Calculated properties

gaseous GaCl2(StBu), name: (tert-butanethiolato)dichlorogallium; G0W0@ωB97X-D3(BJ)//ωB97X-D3(BJ) (remark: not checked against measurements); binding energy of the occupied level numbered 20 from the HOMO, degenerate sets counted once 26.7 eV; binding energy of the occupied level numbered 21 from the HOMO, degenerate sets counted once 27.2 eV; binding energy of the occupied level numbered 22 from the HOMO, degenerate sets counted once 27.6 eV; binding energy of the occupied level numbered 23 from the HOMO, degenerate sets counted once 27.6 eV
gaseous ZnCl(NEt2), name: chloro(diethylamido)zinc; G0W0@ωB97X-D3(BJ)//ωB97X-D3(BJ) (remark: not checked against measurements); binding energy of the occupied level numbered 20 from the HOMO, degenerate sets counted once 27.5 eV
gaseous In(dmp), name: (3-dimethylaminopropyl)indium; G0W0@ωB97X-D3(BJ)//ωB97X-D3(BJ) (remark: not checked against measurements); binding energy of the occupied level numbered 20 from the HOMO, degenerate sets counted once 29.1 eV
gaseous Zn(acac)2, name: bis(acetylacetonato)zinc; G0W0@ωB97X-D3(BJ)//ωB97X-D3(BJ) (remark: not checked against measurements); binding energy of the occupied level numbered 20 from the HOMO, degenerate sets counted once 16.5 eV; binding energy of the occupied level numbered 21 from the HOMO, degenerate sets counted once 17.2 eV; binding energy of the occupied level numbered 22 from the HOMO, degenerate sets counted once 17.9 eV; binding energy of the occupied level numbered 23 from the HOMO, degenerate sets counted once 18.0 eV; binding energy of the occupied level numbered 24 from the HOMO, degenerate sets counted once 19.3 eV; binding energy of the occupied level numbered 25 from the HOMO, degenerate sets counted once 22.5 eV